Simulation summary

Formula & Space group & System & Method & Remark & Average electron effective mass [m_e] \\
\hline
SnTeSe$_4$ & #12 & - & MS2 & - & 0.31 \\
BN & P-6m2 & - & HSE06 & - & 0.75 \\
CaHfN$_2$O$_8$ & #147 & - & r2SCAN & doubtful & 3.37 \\
LiYbO2 & R-3m & - & r2SCAN & - & 0.78 \\
NaLiGaSbS$_4$ & #10 & same cell size and shape as NaLiScSbS$_4$ & r2SCAN & doubtful & 0.47 \\
In$_3$GaAl$_3$P$_7$ & #160 & ε$_{biax}$ = +1% in the (0001) plane & PBEsol & - & 0.14 \\
InSiP & #160 & - & r2SCAN & doubtful & 0.19 \\
Li$_2$HgGeS$_2$Se$_2$ & #42 & - & GLLB-SC & - & 0.21 \\
MgGa2SnO6 & R3 & - & LDA & - & 0.24 \\
Mg3Pb3Se5Te & P3m1 & on the lattice of Mg3Cd3Se5Te & HSE06 & - & 0.47 \\
ordered Rb$_{0.5}$K$_{0.5}$CO & #63 & uniaxial strain ε = +3% along [010] & PBEsol+D3(BJ) & - & 0.64 \\
CaRhO$_6$Br & #149 & same cell size and shape as SrRhO$_6$Br & HSE06 & - & 1.24 \\
cotunnite (PbCl$_2$) & #62 & [010]–[100] shear strain: +2.25% & HSE06 & - & 0.92 \\
C6H2Br4 & P21/c & - & rVV10 & - & 1.52 \\
monoclinic FeNbO$_4$ & #13 & ε$_{biax}$ = +2% in the (001) plane, all other strains zero & PBEsol & - & 2.54 \\
SbGaO2S & P4mm & - & MS1 & - & 0.33 \\